Compound & Functional & Remark & Result \\
\hline
gas-phase reaction NI → N + I & a collision-limit estimate on CCSD(T)//PBE0-D3(BJ) & not checked against measurements & log10 of the upper-bound first-order rate constant (s⁻¹) in the high-pressure limit at 200 °C -1.5; log10 of the upper-bound first-order rate constant (s⁻¹) in the high-pressure limit at 300 °C 1.3; log10 of the upper-bound first-order rate constant (s⁻¹) in the high-pressure limit at 400 °C 3.3 \\
gas-phase reaction RhCp(CO)(PF3) → RhCp(PF3) + CO & a collision-limit estimate on r2SCAN-D4//PBE0-D3(BJ) & not checked against measurements; the program warned about an electronic state; a ground state's spin is unsure & log10 of the upper-bound first-order rate constant (s⁻¹) in the high-pressure limit at 200 °C -10.9; log10 of the upper-bound first-order rate constant (s⁻¹) in the high-pressure limit at 300 °C -5.8; log10 of the upper-bound first-order rate constant (s⁻¹) in the high-pressure limit at 400 °C -2.3 \\
gas-phase reaction [BH2Br]2 → 2 BH2Br & a collision-limit estimate on CCSD(T)//PBE0-D3(BJ) & not checked against measurements & log10 of the upper-bound first-order rate constant (s⁻¹) in the high-pressure limit at 200 °C 8.6; log10 of the upper-bound first-order rate constant (s⁻¹) in the high-pressure limit at 300 °C 10.3; log10 of the upper-bound first-order rate constant (s⁻¹) in the high-pressure limit at 400 °C 11.5 \\
the gas-phase reaction RhBr2 → RhBr + Br & a collision-limit estimate on r2SCAN-D4//PBE0-D3(BJ) & not checked against measurements; spin-orbit coupling is treated only roughly; the program warned about an electronic state & log10 of the upper-bound first-order rate constant (s⁻¹) in the high-pressure limit at 200 °C -15.0; log10 of the upper-bound first-order rate constant (s⁻¹) in the high-pressure limit at 300 °C -9.5; log10 of the upper-bound first-order rate constant (s⁻¹) in the high-pressure limit at 400 °C -5.6 \\
gas-phase reaction GaCl3(NHMe2) → GaCl3 + HNMe2 & a collision-limit estimate on ωB97M(2)//PBE0-D3(BJ) & not checked against measurements & log10 of the upper-bound first-order rate constant (s⁻¹) in the high-pressure limit at 200 °C 0.8; log10 of the upper-bound first-order rate constant (s⁻¹) in the high-pressure limit at 300 °C 3.9; log10 of the upper-bound first-order rate constant (s⁻¹) in the high-pressure limit at 400 °C 6.0 \\
gas-phase reaction AsH2Ph → AsH2 + Ph & a collision-limit estimate on r2SCAN-D4//PBE0-D3(BJ) & not checked against measurements & log10 of the upper-bound first-order rate constant (s⁻¹) in the high-pressure limit at 200 °C -12.7; log10 of the upper-bound first-order rate constant (s⁻¹) in the high-pressure limit at 300 °C -7.3; log10 of the upper-bound first-order rate constant (s⁻¹) in the high-pressure limit at 400 °C -3.5 \\
the gas-phase reaction B(NMe2)2(OH) → B(NMe2)(OH) + NMe2 & a collision-limit estimate on ωB97M(2)//PBE0-D3(BJ) & not checked against measurements & log10 of the upper-bound first-order rate constant (s⁻¹) in the high-pressure limit at 200 °C -30.9; log10 of the upper-bound first-order rate constant (s⁻¹) in the high-pressure limit at 300 °C -22.0; log10 of the upper-bound first-order rate constant (s⁻¹) in the high-pressure limit at 400 °C -15.8 \\
gas-phase reaction GeFCl3 → GeFCl2 + Cl & a collision-limit estimate on PBE0-D3(BJ) & not checked against measurements & log10 of the upper-bound first-order rate constant (s⁻¹) in the high-pressure limit at 200 °C -23.2; log10 of the upper-bound first-order rate constant (s⁻¹) in the high-pressure limit at 300 °C -16.1; log10 of the upper-bound first-order rate constant (s⁻¹) in the high-pressure limit at 400 °C -11.1 \\
gas-phase reaction [Zr(OMe)4]2 → 2 Zr(OMe)4 & a collision-limit estimate on ωB97M-V//PBE0-D3(BJ) & not checked against measurements & log10 of the upper-bound first-order rate constant (s⁻¹) in the high-pressure limit at 200 °C 2.7; log10 of the upper-bound first-order rate constant (s⁻¹) in the high-pressure limit at 300 °C 5.3; log10 of the upper-bound first-order rate constant (s⁻¹) in the high-pressure limit at 400 °C 7.1 \\
the gas-phase reaction Sb(vinyl)Cl2 → SbCl2 + vinyl & a collision-limit estimate on r2SCAN-D4//PBE0-D3(BJ) & not checked against measurements & log10 of the upper-bound first-order rate constant (s⁻¹) in the high-pressure limit at 200 °C -8.9; log10 of the upper-bound first-order rate constant (s⁻¹) in the high-pressure limit at 300 °C -4.1; log10 of the upper-bound first-order rate constant (s⁻¹) in the high-pressure limit at 400 °C -0.7 \\
gas-phase reaction ZnCl(OiPr) → ZnCl + OiPr & a collision-limit estimate on CCSD(T)//PBE0-D3(BJ) & not checked against measurements & log10 of the upper-bound first-order rate constant (s⁻¹) in the high-pressure limit at 200 °C -22.9; log10 of the upper-bound first-order rate constant (s⁻¹) in the high-pressure limit at 300 °C -15.7; log10 of the upper-bound first-order rate constant (s⁻¹) in the high-pressure limit at 400 °C -10.6 \\
the gas-phase reaction [Zr(nPr)4]2 → 2 Zr(nPr)4 & a collision-limit estimate on ωB97M-V//PBE0-D3(BJ) & not checked against measurements; at the collision or kT/h limit & log10 of the upper-bound first-order rate constant (s⁻¹) in the high-pressure limit at 200 °C 13.0 \\